Calculated properties

DFT (PBEsol) run on Zr3Hf (Pm-3m) (remark: without LO-TO splitting) finished: highest phonon wavenumber at q = 0 (without LO–TO splitting) = 180 cm^-1
PET-OMAD-S (machine-learned potential) run on ordered W₀.₅Mo₀.₅O₃ (P4/mmm) (remark: without LO-TO splitting) finished: highest phonon wavenumber at q = 0 (without LO–TO splitting) = 932 cm^-1